First-principles data

1. K2Ag3InTe4 (space group #132): HSEsol total magnetic moment per atom 0.00 Bohr magnetons per atom
2. Mg2IrGa (space group #225): r²SCAN total magnetic moment per atom 0.00 Bohr magnetons per atom
3. Na2Au3Sb2 (space group #166): r²SCAN total magnetic moment per atom 0.00 Bohr magnetons per atom
4. La2CuNiO5 (space group #15): r²SCAN total magnetic moment per atom 0.00 Bohr magnetons per atom
5. W3MoB4 (space group #38): r²SCAN mean atomic volume 10.3 A^3/atom
6. LaBi3Fe4O12 (space group R3c): r2SCAN linear response magnon band width W_mag (linear-response method) 106 meV, Weiss temperature from linear-response exchange parameters -886 K, spin-wave velocity (linear response) 36.8 km/s
7. K3MnO3 (space group #2): r²SCAN total magnetic moment per atom 0.00 Bohr magnetons per atom
8. GaThTaO6 (space group #8): r²SCAN mean atomic volume 13.4 A^3/atom